Calculated properties

TiTaW2 (F-43m) by PET-OMAD-S (machine-learned potential) -> formation energy 0.0 eV per atom
NaF₃ (R3̄m, rhombohedral) by hybrid DFT (HSE06) -> formation energy -1.2 eV per atom
ZnIn₃BiTe₄ (P1, triclinic) by DFT (PBEsol) -> formation energy -0.2 eV per atom
Cu₂Au₇ (P3̄1m, trigonal) by PET-OMat-S (machine-learned potential) -> formation energy 0.0 eV per atom
InGa3O6 (R-3) by AM05 -> formation energy -1.7 eV per atom
Cu2CdSiSe4 (I-42m) by DFT (r2SCAN) -> formation energy -0.5 eV per atom
MgAg₂SnSe₄ (I4̄, tetragonal) by DFT (PBEsol) -> formation energy -0.5 eV per atom
AgTaSe₃ (Cmcm, orthorhombic) by BEEF-vdW (remark: doubtful: it includes the strain energy of another functional's geometry) -> formation energy -0.5 eV per atom
YHf₂N₃ (I4/mmm, tetragonal) by DFT (r2SCAN) -> formation energy -1.9 eV per atom
W₂TiB₂ (P4/mbm, tetragonal) by DFT (PBEsol) -> formation energy -0.6 eV per atom
Al₂BiSbO₈ (Immm, orthorhombic) by r²SCAN+D4 (remark: doubtful: it includes the strain energy of another functional's geometry) -> formation energy -2.2 eV per atom
PtIr₂CuAl₄ (P4mm, tetragonal) by PET-OMat-S (machine-learned potential) -> formation energy -0.8 eV per atom